DFT results

formula & functional & internuclear separation of the reacting Sn–Cl bond in the first reactant [Å] & MBO of the reacting Sn–Cl bond in reactant 1 & Hirshfeld charge of Sn in the first reactant [e] & length of the hydrogen–oxygen bond that reacts in the second reactant [Å] & MBO of the reacting H–O bond in reactant 2 \\
\hline
the gas-phase protolysis Sn(CH3O)Cl3 + CH3OH → Sn(CH3O)2Cl2 + HCl & ωB97X-D3(BJ) & 2.27 & 1.05 & 0.62 & 0.96 & 0.98 \\